DFT results

Calculations on TaVGeC (space group P6̄m2) with r²SCAN yield a plasma frequency of 4.04 eV, a rms Fermi velocity of 4.54 ×10⁵ m/s, a resistivity times mean free path of 15.9 ×10⁻¹⁶ Ω m², a lowest plasma frequency of 3.57 eV, a highest plasma frequency of 4.26 eV and a resistivity times mean free path along best axis of 14.4 ×10⁻¹⁶ Ω m². Calculations on Rh₂PdSb (space group I4/mmm) with r²SCAN yield a plasma frequency of 5.10 eV, a rms Fermi velocity of 4.06 ×10⁵ m/s, a resistivity times mean free path of 9.28 ×10⁻¹⁶ Ω m², a lowest plasma frequency of 4.56 eV, a highest plasma frequency of 6.04 eV and a resistivity times mean free path along best axis of 7.18 ×10⁻¹⁶ Ω m². With r²SCAN, we obtain for Sc₈Ni₂Rh (space group C2/m) a plasma frequency of 1.80 eV, a rms Fermi velocity of 1.72 ×10⁵ m/s, a resistivity times mean free path of 28.3 ×10⁻¹⁶ Ω m², a lowest plasma frequency of 1.36 eV, a highest plasma frequency of 2.25 eV and a resistivity times mean free path along best axis of 18.5 ×10⁻¹⁶ Ω m². With r²SCAN, we obtain for Ba₄PtGa₃ (space group Pmm2) a plasma frequency of 2.38 eV, a rms Fermi velocity of 2.72 ×10⁵ m/s, a resistivity times mean free path of 25.7 ×10⁻¹⁶ Ω m², a lowest plasma frequency of 1.57 eV, a highest plasma frequency of 3.02 eV and a resistivity times mean free path along best axis of 17.6 ×10⁻¹⁶ Ω m². With r²SCAN, we obtain for Mg3PdSn (space group Pmma) a plasma frequency of 5.82 eV, a rms Fermi velocity of 10.2 ×10⁵ m/s, a resistivity times mean free path of 15.6 ×10⁻¹⁶ Ω m², a lowest plasma frequency of 4.93 eV, a highest plasma frequency of 6.86 eV and a resistivity times mean free path along best axis of 12.1 ×10⁻¹⁶ Ω m². Calculations on Hf2Mn7 (space group C2/m) with r²SCAN yield a plasma frequency of 1.65 eV, a rms Fermi velocity of 1.33 ×10⁵ m/s, a resistivity times mean free path of 27.3 ×10⁻¹⁶ Ω m², a lowest plasma frequency of 1.29 eV, a highest plasma frequency of 1.94 eV and a resistivity times mean free path along best axis of 19.7 ×10⁻¹⁶ Ω m². With r²SCAN, we obtain for ordered Ba₀.₇₅Ca₀.₂₅Ag (space group P4/mmm) a plasma frequency of 3.91 eV, a rms Fermi velocity of 4.82 ×10⁵ m/s, a resistivity times mean free path of 16.8 ×10⁻¹⁶ Ω m², a lowest plasma frequency of 3.87 eV, a highest plasma frequency of 3.99 eV and a resistivity times mean free path along best axis of 16.4 ×10⁻¹⁶ Ω m². Calculations on B33 HfNi with r²SCAN yield a plasma frequency of 3.84 eV, a rms Fermi velocity of 4.06 ×10⁵ m/s, a resistivity times mean free path of 14.5 ×10⁻¹⁶ Ω m², a lowest plasma frequency of 3.56 eV, a highest plasma frequency of 4.23 eV and a resistivity times mean free path along best axis of 11.9 ×10⁻¹⁶ Ω m². With r²SCAN, we obtain for BaRuAgP (space group P4/nmm) a plasma frequency of 3.13 eV, a rms Fermi velocity of 4.24 ×10⁵ m/s, a resistivity times mean free path of 24.5 ×10⁻¹⁶ Ω m², a lowest plasma frequency of 1.91 eV, a highest plasma frequency of 3.59 eV and a resistivity times mean free path along best axis of 20.0 ×10⁻¹⁶ Ω m². Calculations on YScNi₂Zn (space group Imm2) with r²SCAN yield a plasma frequency of 3.94 eV, a rms Fermi velocity of 4.26 ×10⁵ m/s, a resistivity times mean free path of 14.2 ×10⁻¹⁶ Ω m², a lowest plasma frequency of 2.69 eV, a highest plasma frequency of 5.48 eV and a resistivity times mean free path along best axis of 8.26 ×10⁻¹⁶ Ω m². Calculations on Rh₂Bi₃ (space group P6₃/mmc) with r²SCAN yield a plasma frequency of 4.46 eV, a rms Fermi velocity of 5.62 ×10⁵ m/s, a resistivity times mean free path of 14.7 ×10⁻¹⁶ Ω m², a lowest plasma frequency of 4.11 eV, a highest plasma frequency of 4.63 eV and a resistivity times mean free path along best axis of 13.7 ×10⁻¹⁶ Ω m². With r²SCAN, we obtain for Pr₃Ni₄Ge₄ (space group Immm) a plasma frequency of 3.47 eV, a rms Fermi velocity of 3.55 ×10⁵ m/s, a resistivity times mean free path of 15.4 ×10⁻¹⁶ Ω m², a lowest plasma frequency of 2.89 eV, a highest plasma frequency of 3.75 eV and a resistivity times mean free path along best axis of 12.8 ×10⁻¹⁶ Ω m². With r²SCAN, we obtain for BaIr₂In₃ (space group Cmcm) a plasma frequency of 2.98 eV, a rms Fermi velocity of 4.23 ×10⁵ m/s, a resistivity times mean free path of 25.4 ×10⁻¹⁶ Ω m², a lowest plasma frequency of 2.81 eV, a highest plasma frequency of 3.17 eV and a resistivity times mean free path along best axis of 22.0 ×10⁻¹⁶ Ω m². Calculations on CaPtP (space group P213) with r²SCAN yield a plasma frequency of 1.26 eV, a rms Fermi velocity of 2.65 ×10⁵ m/s and a resistivity times mean free path of 90.9 ×10⁻¹⁶ Ω m². With r²SCAN, we obtain for Mg₃Au (space group P6₃/mmc) a plasma frequency of 5.69 eV, a rms Fermi velocity of 9.55 ×10⁵ m/s, a resistivity times mean free path of 15.0 ×10⁻¹⁶ Ω m², a lowest plasma frequency of 4.61 eV, a highest plasma frequency of 6.17 eV and a resistivity times mean free path along best axis of 13.2 ×10⁻¹⁶ Ω m². Calculations on HfCuIn₂ (space group P4/mmm) with r²SCAN yield a plasma frequency of 4.88 eV, a rms Fermi velocity of 7.36 ×10⁵ m/s, a resistivity times mean free path of 16.3 ×10⁻¹⁶ Ω m², a lowest plasma frequency of 4.78 eV, a highest plasma frequency of 5.07 eV and a resistivity times mean free path along best axis of 15.0 ×10⁻¹⁶ Ω m².